First-principles data

Task: estimate the HSE06 result for CoGaCr2O6 in R3.
Answer: computed lowest direct bandgap 3.60 eV

Q: What does r²SCAN give for Sr2CuAu6Sn in C2/m?
A: The ε2^inter(0.5 eV) is 65, the ε2^inter(0.75 eV) is 47, the ε2^inter(1 eV) is 39, the ε2^inter(1.25 eV) is 29, the ε2^inter(1.5 eV) is 22 and the ε2^inter(2 eV) is 13.

Q: What does r²SCAN+U+rVV10 give for Hg3VS2F6 in C2/m?
A: The magnetic polarization J is 0.057 T.

Task: estimate the r²SCAN result for KAgF5 in C2/m.
Answer: Re(ε) at 633 nm 2.1 and imaginary part of the dielectric function at 633 nm 0.42

Q: What does r²SCAN give for Pt3GaB in P2_1/m?
A: The D(EF) is 0.23 per eV per atom.

Task: estimate the r²SCAN+U result for Co2O3 in Pbca.
Answer: average Bader charge of Co 1.52 e and average Bader charge of O -1.01 e

Q: What does r²SCAN give for La2Ni3Zn2 in C2/m?
A: The bare intraband plasma frequency ħω_p is 3.35 eV, the smallest eigenvalue of the unscreened plasma frequency tensor is 2.86 eV, the lowest volume plasmon energy Ep is 12.63 eV, the plasmonic quality factor −ε1/ε2 at 633 nm is 0.11, the total solar absorptance of an opaque surface is 40 % and the visible transmittance T_vis at a film thickness of 10 nm is 21 %.

Task: estimate the r²SCAN result for La9Co2Sn3 in P-3m1.
Answer: shear elastic modulus 23.3 GPa, tensile modulus 59.1 GPa, Poisson's ratio ν 0.27, density 6.70 g/cm^3, bulk modulus of elasticity 42.0 GPa and AU 0.72

Task: estimate the r²SCAN+rVV10 result for GdHAt2 in P6_3/mmc.
Answer: spacing between the uppermost valence band and the next one of like spin 0.05 eV

Q: What does r²SCAN+rVV10 give for Tb3AcS6 in P2_1/m (remark: 4f levels left out)?
A: The E_hull is 0.0 meV per atom, the density is 6.05 g/cm^3 and the ΔEf with SOC is -2.472 eV atom⁻¹.

Task: estimate the r²SCAN result for Y2AuZn3 in Fmmm.
Answer: heat of formation -0.59 eV atom⁻¹

Task: estimate the r²SCAN result for RbK4Pu3O12 in Im-3m.
Answer: conduction-band density-of-states effective mass 1.2 m₀, Nc at room temperature 3.4e+19 cm⁻³, spacing of the two lowest conduction bands in the spin channel of the CBM 0.45 eV, energy of the opposite-spin conduction band minimum above the CBM 0.44 eV, mh* 5.0 m₀ and effective hole mass for density of states calculations 4.0 m₀

Q: What does HSE06 give for PuRhH4 in Cmcm?
A: The computed energy gap is 0.00 eV.

Q: What does r²SCAN+U give for CuCo2(PO4)2 in P-1?
A: The electron effective mass along an axis tilted 3 degrees from [110] is 6.4 m₀ and the electron effective mass along an axis tilted 8 degrees from [1−10] is 11 m₀.

Task: estimate the r²SCAN result for CuSbOSe in Pmc2_1.
Answer: average Bader volume per Cu atom 14.5 Å3, average Bader volume per Sb atom 19.9 Å3, average Bader volume per O atom 13.6 Å3 and average Bader volume per Se atom 26.4 Å3

Q: What does r²SCAN + spin-orbit coupling give for LiBi(CO3)2 in R-3?
A: The valence-band spin splitting is 0.00 meV, the linear spin-splitting coefficient for holes is 0.00 eV Å, the conduction band spin-splitting energy is 0.00 meV and the spin-splitting coefficient α for conduction electrons is 0.00 eV Å.